DFT results

acetic acid adsorbed on fluorinated bixbyite Y2O3(111), with 9.3 F per nm², coverage 0.52 per nm², intact; ωB97M-V//r²SCAN+rVV10 (remark: not checked against measurements; one of several forms of this termination; at best metastable, as a reacted form is lower in r2SCAN+rVV10); adsorption energy (negative if bound) -1.14 eV
diamond cubic Si, Al-Al pair (Al(Si)–Al(Si)), net spin 0 μB at charge 0 and 1 μB at charge -1; HISS (remark: from an extrapolated curve; such barriers missed their lab check, and real ones can be far lower); classical capture barrier from the configuration-coordinate curves (electron capture at charge 0) 0.07 eV
volume diffusion of chlorine in rhodium; DFT (PBEsol) (remark: the same calculation in r2SCAN missed its lab check); migration barrier of the pair of substitutional Cl and a vacancy on Rh sites 2.39 eV; migration barrier of the Cl interstitial or interstitialcy 1.51 eV
amorphous indium-zinc oxide (2:1 In:Zn), O atom (bonded to 1 In and 3 Zn; 2.63 Å from the defect) at an O vacancy with one H 3.3 Å away (charge -1; as H on metal; the missing O was bonded to 3 In and 1 Zn; the metals nearest to the vacant site are In at 1.8 Å, In at 1.9 Å, In at 2.0 Å, In at 3.4 Å and In at 3.5 Å); LAK on r²SCAN geometries (remark: such values missed their lab check; a learned potential made the glass; metals trap two of the electrons, and in HSE06 such forms are almost never as stable as charge +1); quadrupole coupling C_Q of ¹⁷O 1.51 MHz
the aqueous conversion of [CeF3(OH)(H2O)2]⁻ (roughly octahedral, doublet) to [CeF3(OH)]⁻ (tetrahedral, doublet), balanced by liquid water; ωB97M-V/SMD//B3LYP-D4 with no outer waters (remark: not checked against measurements); standard Gibbs energy change at 25 °C -7.7 kJ/mol
Br in place of one Mo atom 1.2 Å below the Si-terminated hexagonal MoSi2(10-11) surface, Br relaxes off the site; RPBE on rescaled rev-vdW-DF2 geometries (remark: the same calculation in rev-vdW-DF2 missed its lab check on pure metals; metastable, as the impurity lies lower away from the site); substitution energy (Br taken from gaseous HBr minus ½ H2, Mo returned to solid Mo) 1.64 eV
bare 4H-SiC(11-20), surface C atom (bonded to H and 3 Si; level with the adsorbate-free surface's top heavy atom) beside reacted HF (split into F (on Si) and H (on C)), coverage 0.93 per nm²; PBEsol ΔSCF on r²SCAN+rVV10 geometries (remark: other products may be lower); core-level C 1s binding energy (from the vacuum level of the adsorbate-free surface, calibrated to one measured line) 288.77 eV; core-level C 1s binding-energy shift (relative to the substrate's own line) 0.67 eV
AlIr (Pm-3m), Li substituting for Al (Li(Al)); optB86b-vdW on r²SCAN geometries (remark: not checked against measurements; may not be converged with the cell's size); solution energy (against bulk Li and bulk Al) -0.18 eV
aqueous [Pb(C2H4NO2)2], distorted seesaw, singlet, ligand bound by 2 amine N and 2 carboxyl O; ligand, in any protonation state: glycinate; ωB97M-V/SMD//B3LYP-D4 with no outer waters; Wiberg bond order from Pb to the ligand's carboxyl O 0.28; Wiberg bond order from Pb to the ligand's amine N 0.37
amorphous indium-gallium oxide (1:2 In:Ga), O atom (bonded to 1 In and 2 Ga; 3.38 Å from the defect) at an O vacancy (charge +2; the missing O was bonded to 1 In and 2 Ga; nearest metals Ga at 1.8 Å, In at 2.1 Å, Ga at 2.6 Å, Ga at 3.2 Å and In at 3.3 Å); LAK on r²SCAN geometries (remark: such values missed their lab check; a learned potential made the glass; includes a lasting rearrangement of the glass); quadrupole coupling C_Q of ¹⁷O 4.98 MHz
oxygen vacancy near the a-Al2O3/a-SiO2 interface, 0.9 Å into the amorphous SiO2 from interface 1, total charge +1, reaction: Si-H-Si → Si-Si + H on a nearby anion; HISS (remark: one path at one site in one model; not checked against measurements); forward barrier 1.40 eV; reverse barrier 1.35 eV; reaction energy (final less initial state) 0.05 eV
a free-standing (001) film of 6 cation layers cut from monoclinic (P21/c) Hf0.5Zr0.5O2, Hf and Zr in alternate planes, 2×1 cell, bare, doped with 1 Y for Hf and 1 interstitial H per 53 Å² cell, dopants in the middle layers; one-shot HSE06 on r²SCAN+rVV10 orbitals and geometries (remark: not checked against measurements); solution energy (taking up bixbyite Y2O3 and H2O and giving off monoclinic HfO2) 0.188 eV per Y
conversion of ZnF* + H* to Zn* + HF* over the platinum (111) surface; rev-vdW-DF2 (remark: this method missed its lab check; the path's real top is probably higher; only an estimate, as no saddle converged; the top lies below the separated reactants or products); activation barrier from the separately adsorbed reactants 0.61 eV
monoclinic HfO2 (P21/c), Lu on Hf's site next to Lu on Hf's site, net spin 1 μB at charge +1 and 0 μB at charge 0; r2SCAN meta-GGA (remark: one charge would lose its carrier to a band); mass-weighted displacement ΔQ between the charge states (+1/0) 2.94 amu^½ Å; largest displacement of an atom between the charge states (+1/0) 0.31 Å
monoclinic Ga2O3, Be substituting for Ga (Be(Ga)), on the Ga site with 4 O neighbours at a mean 1.84 Å, net spin 2 μB at charge +1 and 1 μB at charge 0; DD-r²SCAN (remark: the same atoms are lower as another defect; the carrier changes its orbital on the way; the host also self-traps holes; such barriers missed their lab check, and real ones can be far lower); Marcus capture barrier (hole capture at charge 0) 0.00 eV
amorphous 1:3:6 indium-gallium-zinc oxide, Zn atom (bonded to 3 O and 1 H; to 5 O without the defect; 1.80 Å from the defect) at two interstitial H from a split H2 (charge 0; as one H on metal and a hydroxyl; the metals nearest to either H are Zn at 1.7 Å, Zn at 1.8 Å, Ga at 2.3 Å, Zn at 2.5 Å and In at 2.7 Å); r2SCAN meta-GGA (remark: not checked against measurements; a learned potential made the glass; with the core hole its sign may differ); initial-state Zn 1s binding-energy shift (relative to its element's mean in the defect-free film) 0.59 eV; initial-state Zn 1s binding-energy shift (relative to the same atom without the defect) 0.48 eV
MoC (P-6m2), Sn substituting for Mo (Sn(Mo)); r2SCAN meta-GGA (remark: not checked against measurements); solution energy (against bulk Sn and bulk Mo) 5.35 eV
trigonal Te (P3121), interstitial Ti; DD-RSH-CAM (remark: an unsure finite-size correction; a lower state may be missing; spin-orbit coupling matters here, and is left out; less sure for a partly filled d or f shell; this method missed its lab check); transition level below conduction band (+2/+1) 0.10 eV
bixbyite (Ia-3) In2O3 with a hydroxylated (111) face carrying bridging OH at an areal density of 3.4 nm⁻², C atom (in C2H6Ga; bonded to 3 H and Ga; C-Ga 1.95 Å) of the adsorbed product of the step O-H* + GaMe3 → O-GaMe2* + CH4, coverage 0.56 per nm²; r²SCAN ΔSCF on r²SCAN+rVV10 geometries (remark: not checked against measurements; the product may have lower forms); core-level C 1s binding-energy shift (relative to C bonded to 3 H and Ga in gaseous GaMe3) -1.86 eV; initial-state part of the C 1s shift (relative to C bonded to 3 H and Ga in gaseous GaMe3) -0.81 eV; final-state (screening) part of the C 1s shift (relative to C bonded to 3 H and Ga in gaseous GaMe3) -1.05 eV
amorphous indium-zinc oxide (1:2 In:Zn), O atom (bonded to 2 In and 2 Zn; 3.68 Å from the defect) at interstitial H (charge +1; as a hydroxyl; nearest metals Zn at 2.3 Å, In at 2.5 Å, In at 2.6 Å, In at 2.8 Å and In at 2.9 Å); r2SCAN meta-GGA (remark: not checked against measurements; a learned potential made the glass; without the cell's charged background, about 0.2 eV higher per unit of positive charge; with the core hole its sign may differ); initial-state O 1s binding-energy shift (relative to its element's mean in the defect-free film) -0.06 eV; initial-state O 1s binding-energy shift (relative to the same atom without the defect) 0.08 eV
Si-N bond breaking by F⁻(aq) in SiCN modeled as a SiF3-N(CH3)SiH3 cluster, 3 further explicit waters, etchant at 1 mol/L, associative path; r²SCAN-D4/SMD//B3LYP-D4 (remark: this method missed its lab check; the change with temperature is unreliable; ωB97M-V's Si-N barriers are far below those from measured etch rates); log10 of the Eyring rate per bond in s⁻¹ (80 °C, 1 mol/L of etchant) 6.5
initially clean Mo(110) with 7.2 Br atoms added per nm², recoil ejection of MoBr2 from the surface, kick along the outward normal to the group MoBr2 as a whole with ligands that it shared with its neighbours, which has 10 Mo-Mo and 4 Br-Mo bonds to the surface and whose Mo lies 2.08 Å below the highest atom, 0.84 nm² cell at 0 K; r²SCAN molecular dynamics (remark: not checked against measurements); outward kinetic energy left to the MoBr2 once it has escaped (estimated after a recoil of 9.642 eV) 0.24 eV; outward kinetic energy left to the MoBr2 once it has escaped (estimated after a recoil of 13.57 eV) 4.16 eV
hcp Ti, Mn–vacancy pair moving on the Ti sublattice, path: the lowest for long-range travel within one plane; DFT (PBEsol) (remark: a rival form or path lies close; this method missed its lab check); migration volume (positive if pressure raises the barrier) -1.5 Å³; slope of the migration barrier with tensile biaxial strain in the (001) plane -12 meV/%; slope of the migration barrier with tensile strain under uniaxial stress along [100] (minimum over orientations) -24 meV/%; slope of the migration barrier with tensile strain under uniaxial stress along [100] (maximum over orientations) 34 meV/%
CH3C(CH2)(CH3)NH2* dissociation to CH3C(CH)(CH3)NH2* + H* at the (0001) surface of cobalt; r²SCAN+rVV10//rev-vdW-DF2 (remark: not checked against measurements); reaction energy (each species adsorbed separately) -0.14 eV
the first intermediate in the aqueous cleavage of the Zr-O bond of Zr(OH)F2-OZr(OH)3 (a cluster model of ZrO2) by H2O2 (keeping its O-O bond), 3 further explicit waters, etchant at 1 mol/L, a path on which the metal first binds the new group; at this point: with the bond whole and a new group other than water on the metal; ωB97M-V/SMD//B3LYP-D4; Zr-O Wiberg bond order (bond to the leaving group) 0.99; intrinsic atomic orbital charge on the central Zr 1.79 e; intrinsic atomic orbital charge on the leaving O -0.80 e
(2×2) reconstruction of clean GaAs(111)A, neutral O atom on As's site, 1.66 nm² cell; r²SCAN+rVV10 (remark: includes a rearrangement of the surface); mean length of the O atom's bonds to the host (in the second atomic layer (a fourfold site)) 1.97 Å; mean length of the O atom's bonds to the host (in the second atomic layer (a threefold site)) 1.94 Å; mean length of the O atom's bonds to the host (in the fourth atomic layer) 1.99 Å
slab of Ge(110) whose top-layer atoms are each capped with one H, etch step (*Ge)(*GeH)2GeBr + H2O(g) → (*Ge)(*GeH)GeBr(OH) + *GeH2 (H2O breaking the Ge-Ge chain bond), 1.36 nm² cell; RPBE//r²SCAN+rVV10 (remark: not checked against measurements); adsorption energy before reaction (negative if bound) -0.04 eV; reaction energy (from the separated reactants to the product) 1.87 eV
one Pt adatom on strained W(110) (ε_xx = ε_yy = +3%); DFT (PBEsol) (remark: the same calculation in r2SCAN+rVV10 missed its lab check on metal adatoms); adsorption energy from the free atom (negative if bound) -7.210 eV
clean tantalum (110) surface, reaction C5H5* + H* → CpH (ligand's removal by adsorbed hydrogen; following CpH → C5H5* + H*), 1.23 nm² cell; rev-vdW-DF2//r²SCAN+rVV10 (remark: not checked against measurements); reaction energy (to the separated products) 3.85 eV
AlI3 adsorbed on Al/Ni-terminated NiAl(110) precovered with 3.0 ethylcyclopentadienyl groups per square nanometre, 1.64 nm² cell; RPBE//rev-vdW-DF2 (remark: the same calculation in rev-vdW-DF2 missed its lab check on clean surfaces; an adsorbed state may be short-lived; it may split as it lands); adsorption energy (negative if bound) -0.86 eV
amorphous 10:1:1 indium-gallium-zinc oxide, O atom (of a hydroxyl; neighbours Zn at 2.05 Å (which has 5 O), In at 2.26 Å (6 O), In at 2.27 Å (6 O); H at 0.968 Å; 0.97 Å from the defect) at interstitial H (charge +1; as a hydroxyl; nearest metals Zn at 2.5 Å, In at 2.7 Å, In at 2.8 Å, In at 2.8 Å and In at 3.4 Å); r²SCAN ΔSCF (remark: a learned potential made the glass; without the cell's charged background, about 0.2 eV higher per unit of positive charge); core-level O 1s binding-energy shift (relative to its element's mean in the defect-free film) 1.81 eV
SiO2 on the (110) surface of Si0.75Ge0.25 constrained in plane to the silicon lattice, Si atom (bonded to 3 Si at 2.35 to 2.37 Å; 0.0 Å from the defect's centre; 0.6 Å into the Si0.75Ge0.25 from the interface) at a Si dangling bond (backed by three Si, a centre of the Pb family) (charge -1; 0.6 Å into the Si0.75Ge0.25 from the interface) in a stack; HSE06 hybrid DFT (remark: one small model of the interface); intrinsic-atomic-orbital (IAO) charge of Si (ground state) -0.35 e